DFT results

* hexagonal MoAl₅ [#182], In-for-Al substitution (site 2 of 3), 1 in 30: HSE06 (remark: doubtful: it includes the strain energy of another functional's geometry) substitutional energy 1.18 eV
* TiVAl₂, slab cut parallel to the (100) plane, about 8 Å thick ({110} on the underlying tetragonal axes), with Tl for the outermost Al: PBEsol density of states within about 0.2 eV of the Fermi energy 0.888 states/eV per atom
* cubic BaSrNiMoO₆ [#216]: MACE-MPA-0 (machine-learned potential) (remark: doubtful: the cell and its end members may not have kept one structure) alloy formation enthalpy from the Fm3̄m parent compounds Ba₂NiMoO₆ and Sr₂NiMoO₆ 6.288 meV/atom
* Ti2Rh [I4/mmm], (110) surface, 10.7 Å film: LDA (remark: doubtful: it includes the strain energy of another functional's geometry) surface energy γ 2.47 J/m2